First-principles data

Fm-3m Co(111)/Im-3m Mo(111) by r²SCAN+rVV10 -> work of separation 4.14 J/m², shortest distance across 2.42 Å, contact potential 0.99 eV
ZrAs/Ge(111) by r²SCAN with HSE06 band edges (remark: this method failed its lab check) -> electron barrier -0.06 eV, hole barrier 0.71 eV
Pnma P2O5(100) on P3221 SiO2(01-11) by r²SCAN+rVV10 with HSE06 band edges -> valence offset (film less substrate) -0.89 eV, conduction offset (film less substrate) -1.14 eV
AlGaP (Al content 93.75%)/GaAs heterostructure, strained to AlP0.875Sb0.125 (110) by HSE06 + SOC -> electron barrier from the first layer into the second 0.390 eV, hole barrier from the first layer into the second -1.121 eV, calculated first layer's gap 2.158 eV, calculated second layer's gap 1.426 eV
P42/nmc HfO2(100) on P-4m2 CdZnTe2(112) [zincblende (110)] by r²SCAN+rVV10 -> work of separation 0.71 J/m², shortest distance across 2.03 Å, interface dipole -1.83 eV
RhTe on 6H-SiC(000-1) by r²SCAN with HSE06 band edges (remark: this method failed its lab check) -> electron barrier 1.59 eV, hole barrier 1.32 eV
Pbcn W2C(101)/P-3m1 HfS2(0001) by r²SCAN+rVV10 (remark: this method failed a lab check: work of separation) -> work of separation 1.86 J/m²
P4/mcc TaTe4(110)/P4/mmm NbIr(100) by r²SCAN+rVV10 -> work of separation 2.26 J/m², shortest distance across 2.65 Å, contact potential 0.04 eV
Pm-3m ScPd3(100) on Pnma Nb2C(011) by r²SCAN+rVV10 -> work of separation 3.32 J/m², shortest distance across 2.13 Å, contact potential 0.85 eV
P-4m2 InGaAs2(112) [zincblende (110)] on top of I-42d AgInSe2(110), lattice match 2 by r²SCAN+rVV10 with dielectric-dependent hybrid r²SCAN band edges (remark: not checked against measurements) -> valence offset (film less substrate) 0.60 eV, conduction offset (film less substrate) 0.15 eV
Pnna GeAsSe(001) with a Pm-3m AuZn(100) overlayer by r²SCAN+rVV10 with HSE06 band edges (remark: this method failed a lab check: a barrier's change between two metals on one substrate) -> electron barrier 0.75 eV, hole barrier 1.53 eV
PtTe2 on PtSe2 by r²SCAN+rVV10 -> binding energy 15.32 meV/Å², spacing 3.517 Å, interface dipole -0.187 eV
Pnma GeSe(100) on P2/c ZnWO4(010) by r²SCAN+rVV10 with HSE06 band edges -> valence offset (film less substrate) 3.10 eV, conduction offset (film less substrate) 0.09 eV
Fm-3m CaF2(111) on R-3m GeSb2Te4(0001) by r²SCAN+rVV10 -> work of separation 0.21 J/m², shortest distance across 3.29 Å, interface dipole -0.16 eV
In0.875Al0.125As0.25P0.75/In0.5625Al0.375Ga0.0625As0.625P0.375 heterostructure, strained to InP (001) by HSE06 + SOC -> electron barrier from the first layer into the second 0.159 eV, hole barrier from the first layer into the second -0.057 eV, calculated first layer's gap 1.354 eV, calculated second layer's gap 1.456 eV
amorphous Ti0.5Y0.5O1.27N0.32 on 4H-SiC by r2SCAN meta-GGA (remark: a learned potential made the glass) -> insulator density 4.466 g/cm³, insulator's optical permittivity 4.835
Eu/β-Ga2O3(100) by r²SCAN with HSE06 band edges (remark: this method failed its lab check) -> electron barrier -0.02 eV, hole barrier 4.21 eV
largely disordered Be3Ta on amorphous HfO2 with 4.5 O/nm² between them by r²SCAN with HSE06 band edges (remark: a learned potential made the glass; doubtful) -> hole barrier 4.37 eV
TiN(111)/GaN(10-10), H interstitial at the interface, 0.76·10¹⁴ at./cm² by r2SCAN meta-GGA (remark: the contact is strongly strained; the reference site may not be converged; an idealized interface; this method failed its lab check on Si and Ge) -> segregation energy (from the interior of GaN) -3.66 eV, segregation energy (from the interior of TiN) -3.53 eV
Fm-3m YN(100)/Pm-3m LaAlO3(100) by r²SCAN+rVV10 -> work of separation 1.33 J/m², shortest distance across 1.98 Å, interface dipole -0.41 eV
Cmcm InI(010) with a P2_13 PdGa(100) overlayer by r²SCAN+rVV10 with HSE06 band edges (remark: this method failed a lab check: a barrier's change between two metals on one substrate) -> electron barrier 0.55 eV, hole barrier 0.87 eV
PdCu3/β-Ga2O3(100) by r2SCAN meta-GGA -> interface energy 1.69 J/m²
Ir(001)/Nb2O5(110) (B-type pentoxide structure) interface by r²SCAN+rVV10 -> spacing 2.03 Å
ScIr/N-terminated diamond(111) by r2SCAN meta-GGA -> interface energy 3.57 J/m²
P-4m2 HgCdTe2(100) [zincblende (110)] on top of P-4m2 CdZnTe2(100) [zincblende (110)], lattice match 3 by r²SCAN+rVV10 with dielectric-dependent hybrid r²SCAN band edges (remark: not checked against measurements) -> valence offset (film less substrate) 0.24 eV, conduction offset (film less substrate) -1.07 eV
K0.5Na0.5SbO3/AgNbO3 heterostructure, strained to AgNbO3 (001) by a dielectric-dependent hybrid + SOC (remark: this method failed a lab check: barrier for electrons) -> electron barrier from the first layer into the second 1.175 eV
substitutional C on the Si site at the NiSi(212)/Si(001) interface, 1.69·10¹⁴ at./cm² by HSE06 hybrid DFT (remark: another sort of site lies lower; an idealized interface; the same calculation in r2SCAN failed its lab check) -> electron barrier 0.74 eV, hole barrier 0.41 eV
Tm on ZnSe(001) by r²SCAN with HSE06 band edges (remark: this method failed a lab check: a barrier's change between two contacts on one III–V crystal; this method failed a lab check: a barrier's change between two nitrides or other such compounds on Si or Ge; 4f levels left out) -> electron barrier 0.29 eV, hole barrier 2.00 eV
Ccce AuSn4(010) on Pm-3m LaMg(100) by r²SCAN+rVV10 -> work of separation 2.47 J/m², shortest distance across 2.75 Å, contact potential 1.61 eV
VP/Ga2AsSb(001) by r²SCAN with HSE06 band edges (remark: this method failed its lab check) -> electron barrier 0.23 eV, hole barrier 0.18 eV
a-Hf0.7Ge0.3O2/monolayer MoSe2 by dielectric-dependent PBE0 (remark: a learned potential made the glass; this method failed its lab check) -> calculated insulator gap 6.058 eV
Fm-3m RbH(100) on top of Fm-3m GeTe(100) by r²SCAN+rVV10 with HSE06 band edges -> valence offset (film less substrate) -0.63 eV, conduction offset (film less substrate) 2.99 eV